Calculated properties

With HSE06, we obtain for interstitial oxygen near the interface between HfO2 and Si(001) (0.9 Å into the amorphous HfO2 from interface 2, the lower (001) face of Si against HfO2, bonded to 1 Hf + 1 Si at charge 0, bonded to 1 Hf + 1 Si at charge -2) (remark: one site in one model) an integrated spin density in charge state -2 of 0.00 μB, an O–Si bond length, the shortest bond of the O atom, in charge state -2 of 1.677 angstrom and an atomic charge of O in the intrinsic atomic orbital basis, charge state -2 of -0.84 e. With harmonic transition-state theory on r2SCAN+rVV10//rev-vdW-DF2, we obtain for the bond-breaking step N2O* → NO* + nitrogen adatom on ruthenium (0001) with a preadsorbed PF3 density of 2.9 nm⁻² (simulation cell of 1.02 nm² in the surface plane) (remark: the same calculation in rev-vdW-DF2 missed its lab check on clean surfaces' barriers) a lg(k_fwd/s⁻¹) at 200 °C of 11.4, a lg(k_fwd/s⁻¹) at 300 °C of 11.7, a lg(k_fwd/s⁻¹) at 400 °C of 11.9, a log10(k_rev/s⁻¹) at 300 °C, per site at unit coverages of -7.6 and a log₁₀ of the reaction probability per gas-surface collision at 300 °C, without blocking by the layer of 0.0. Calculations on the band of the symmetric Al-C stretch of CH2 bonded to Al and C (mixed with the Hf-O stretch of OH bonded to Al and Hf; one mode per cell) at the reacting site after the step O-H* + AlEt3 → O-AlEt2* + C2H6 on OH-covered monoclinic HfO2(-111) (2.3 terminal OH nm⁻², 2.3 bridging OH nm⁻²) (lateral cell size 1.3 nm²) with rev-vdW-DF2 (remark: the product may have lower forms) yield a ⟨d⟩ of the stretching bonds of 2.007 angstrom. With HSE06, we obtain for Ga on Mg's site next to Na on Mg's site in MgO (space group Fm-3m) (charge -1, spin 1/2, about C2v symmetry, nucleus: O with 5 Mg at 2.05 to 2.12 Å and 1 Ga at 2.19 Å, 2.19 Å from the atom with the most spin, mean of 2 alike) (remark: this charge is never the stable one) a p contribution to the site's PAW-sphere spin magnetisation of 0.050 electrons. With harmonic transition-state theory on optB88-vdW//rev-vdW-DF2, we obtain for RhCl(PF3)2* → RhCl(PF3)* + PF3* on CO-precovered Rh(211) (7.3 CO/nm²) (simulation cell of 1.78 nm² in the surface plane) (remark: the same calculation in rev-vdW-DF2 missed its lab check on clean surfaces' barriers; it may split as it lands; may be too fast, as any rise to the separated fragments isn't counted) a lg(k_fwd/s⁻¹) at 200 °C of 11.0, a lg(k_fwd/s⁻¹) at 300 °C of 11.2 and a lg(k_fwd/s⁻¹) at 400 °C of 11.4. Calculations on bismuth diffusing by the vacancy mechanism in hafnium diboride (space group No. 191) (substitutional on the Hf site, paired with V_Hf) with optB86b-vdW on r2SCAN geometries (remark: not checked against measurements; may not be converged with the cell's size) yield an Eb(solute–vacancy), with Eb > 0 for attraction of 0.47 eV. With PBEsol, we obtain for a single Sn adatom on W(100) (remark: the same calculation in r2SCAN+rVV10 missed its lab check on metal adatoms) an energy change on adsorbing an isolated atom on the surface (negative if bound) of -5.544 eV. With r2SCAN+rVV10//rev-vdW-DF2, we obtain for Mo(acac)3* -> Mo(acac)2* + acac* on Mo(110), acac precoverage 1.1 per nm² (1.75 nm² cell, acac: acetylacetonate) (remark: the same calculation in rev-vdW-DF2 missed its lab check on clean surfaces' barriers; the layer rearranges into a higher form than its reference, and a lower one may exist; the barrier may be far too high, as the path may not begin at the reactant's lowest pose; close to its periodic image, so may depend on the cell's size; the search may have missed a lower arrangement of the layer; no saddle, and the path may rise further) an activation energy along the proposed path, from the adsorbed reactant of 0.49 eV.